Compound & Case & Method & Remark & Result \\
\hline
the aqueous cleavage of the Y-O bond of Y(OH)2(H2O)-OY(OH)2(H2O) (a cluster model of Y2O3) by acid hydrolysis with H3O⁺ & 3 further explicit waters, etchant at 1 mol/L, hydrolysis & ωB97M-V/SMD//B3LYP-D4 & this method missed its lab check; the change with temperature is unreliable; the metal has fewer neighbors than in many solids, so may react far more easily than its film; the metal may hold too few waters; ωB97M-V's barriers on metals are below measured ones; forms with a further bridge, which can be much lower, were left out & overall free-energy barrier ΔG‡ (80 °C, largest climb from the reactants or any earlier minimum) 57.1 kJ mol⁻¹; log10 k (Eyring, per bond, k in s⁻¹, 80 °C, 1 M etchant) 4.4; overall free-energy barrier ΔG‡ (160 °C, largest climb from the reactants or any earlier minimum) 60.8 kJ mol⁻¹; log10 k (Eyring, per bond, k in s⁻¹, 160 °C, 1 M etchant) 5.6 \\
aqueous-phase silicon–nitrogen bond scission by OH⁻ in silicon oxynitride modeled as the Si(NHSiH3)(OSiH3)(OH)-NHSiH3 cluster & 3 additional explicit water molecules, 1 M etchant, associative mechanism & ωB97M-V/SMD//B3LYP-D4 & this method missed its lab check; the change with temperature is unreliable; ωB97M-V's Si-N barriers are far below those from measured etch rates & overall free-energy barrier ΔG‡ (80 °C, largest climb from the reactants or any earlier minimum) 50.6 kJ mol⁻¹; log10 k (Eyring, per bond, k in s⁻¹, 80 °C, 1 M etchant) 5.4 \\